wurtzite aluminium nitride, Sb substituting for N, N↑ − N↓ equivalent to 2 μB at q = +2 and 1 μB at q = +1 | r2SCAN meta-GGA (remark: the spin is unsure; such barriers missed their lab check, and real ones can be far lower) | Marcus barrier for valence-band hole capture by the +1 charge state 0.04 eV
4H-carborundum, N substituting for C adjacent to a Si vacancy, at the h site of C and the k site of Si, spin moment 2 μB in charge state -1 and 1 μB in charge state -2 | DD-r2SCAN (remark: such barriers missed their lab check, and real ones can be far lower) | electron capture barrier from Marcus theory (initial charge state -1) 0.34 eV
alpha-quartz silicon dioxide in P3221, #154, Al substituting for Si adjacent to C substituting for Si, N↑ − N↓ equivalent to 1 μB at q = 0 and 0 μB at q = -1 | DD-r2SCAN (remark: other motions may carry the capture; the carrier changes its orbital on the way; one vibration describes it poorly; such barriers missed their lab check, and real ones can be far lower) | electron capture barrier from Marcus theory (initial charge state 0) 1.81 eV
β-trisilicon tetranitride in P63/m, #176, C substituting for Si adjacent to Ti substituting for Si, total magnetization (μB): 0 for q = 0, 1 for q = -1, metastable minimum for q = 0 | r2SCAN meta-GGA (remark: such barriers missed their lab check, and real ones can be far lower) | electron capture barrier from Marcus theory (initial charge state 0) 1.14 eV | classical barrier for hole capture at charge state -1 (configuration-coordinate diagram) 1.92 eV | Marcus barrier for valence-band hole capture by the -1 charge state 1.92 eV